First-principles data

hydroxylated (-111) surface of monoclinic HfO₂ with 2.3 terminal and 2.3 bridging OH groups per nm², N atom (in C2H7HfNO; bonded to 2 C and Hf, and to Hf of the surface) of the adsorbed product of the step (O)2Hf(NMe2)2* + H2O → (O)2Hf(NMe2)(OH)* + HNMe2 (earlier: Hf(NMe2)4 binds at O-H and loses NMe2 as HNMe2, then the grafted group loses NMe2 as HNMe2 to another O-H), coverage 0.76 per nm² by HSE06 ΔSCF on r2SCAN+rVV10 geometries (remark: its lab check passed, but had no case like this; the product may have lower forms) => N 1s BE (vs. E_vac of the adsorbate-free surface, one-point calibration to experiment) 403.31 eV
amorphous Si₃N₄ (NH₂: 4.3 nm⁻², NH: 4.3 nm⁻²), surface N atom (bonded to 2 H and 2 Si; donating an H bond to O; 1.0 Å below the adsorbate-free surface's top heavy atom) beside reacted hexafluoroacetylacetone (enol) (split into C5HF6O2 (with no bond to the surface) and H (on N)), coverage 0.86 per nm² by HSE06 ΔSCF on r2SCAN+rVV10 geometries (remark: its lab check passed, but had no case like this; one small patch, and a learned potential made the glass; the surface is metastable, as it has a lower form; other products may be lower) => N 1s BE (vs. E_vac of the adsorbate-free surface, one-point calibration to experiment) 403.33 eV, N 1s binding energy shift relative to the substrate peak 2.26 eV
dried a-SiO₂ slab with a free OH coverage of 1.4 nm⁻² and strained Si exposed at the surface, N atom (in C4H13N2Si; bonded to 2 C and Si; one of 2 alike) of reacted SiH(NMe2)3 (split into C4H13N2Si (on O) and C2H6N (on Si)), coverage 0.69 per nm² by HSE06 ΔSCF on r2SCAN+rVV10 geometries (remark: its lab check passed, but had no case like this; one small patch, and a learned potential made the glass; the surface is metastable, as it has a lower form; other products may be lower) => N 1s BE (vs. E_vac of the adsorbate-free surface, one-point calibration to experiment) 404.18 eV
Si(100)-(2×1), with one OH and one H on each dimer, and every OH on the same side of the row, N atom (bonded to 2 C and Ta; N-C 1.45 to 1.46 Å, N-Ta 1.98 Å) of intact adsorbed Ta(NMe2)5, coverage 0.85 per nm² by HSE06 ΔSCF on r2SCAN+rVV10 geometries (remark: its lab check passed, but had no case like this) => N 1s BE (vs. E_vac of the adsorbate-free surface, one-point calibration to experiment) 402.73 eV
Cu(111) (clean surface), N atom (bonded to 2 H and C, and to Cu of the surface) of intact adsorbed MeNH2, coverage 1.14 per nm² by r2SCAN ΔSCF on r2SCAN+rVV10 geometries (remark: its lab check passed, but had no case like this) => binding energy of the N 1s photoemission line (zero at the Fermi level, calibrated using one measured line) 399.88 eV
Ru(0001) with one fcc-bound H atom per top-layer Ru atom, N atom (bonded to 3 C; one of 2 alike) of intact adsorbed 1,3-dimethylimidazol-2-ylidene, coverage 0.99 per nm² by r2SCAN ΔSCF on r2SCAN+rVV10 geometries (remark: its lab check passed, but had no case like this; at best metastable, as a reacted form is lower; the hole is probably overscreened in this small cell) => binding energy of the N 1s photoemission line (zero at the Fermi level, calibrated using one measured line) 400.73 eV
α-Al₂O₃ (0001) (hydroxylated, bridging OH: 15.3 nm⁻²), N atom (in C4H12NSi; bonded to H, C and Si; accepting an H bond from O) of the adsorbed product of the step O-H* + SiH2(NHtBu)2 → O-SiH2(NHtBu)* + tBuNH2, coverage 0.73 per nm² by r2SCAN ΔSCF on r2SCAN+rVV10 geometries (remark: its lab check passed, but had no case like this; the product may have lower forms) => N 1s BE (vs. E_vac of the adsorbate-free surface, one-point calibration to experiment) 402.68 eV
clean a-InGaZnO₄ slab, N atom (bonded to 2 H and C, and to Zn of the surface; donating an H bond to O) of intact adsorbed aniline, coverage 0.86 per nm² by r2SCAN ΔSCF on r2SCAN+rVV10 geometries (remark: its lab check passed, but had no case like this; one small patch, and a learned potential made the glass) => N 1s BE (vs. E_vac of the adsorbate-free surface, one-point calibration to experiment) 406.43 eV
bare, unpassivated (10-10) AlN, surface N atom (bonded to H and 3 Al; level with the adsorbate-free surface's top heavy atom) beside reacted HBr (split into Br (on Al) and H (on N)), coverage 1.08 per nm² by r2SCAN ΔSCF on r2SCAN+rVV10 geometries (remark: its lab check passed, but had no case like this; other products may be lower) => N 1s BE (vs. E_vac of the adsorbate-free surface, one-point calibration to experiment) 402.22 eV, N 1s binding energy shift relative to the substrate peak 1.12 eV, initial-state N 1s chemical shift referenced to the substrate signal 0.40 eV, final-state component of the N 1s CLS (referenced to the substrate line) 0.72 eV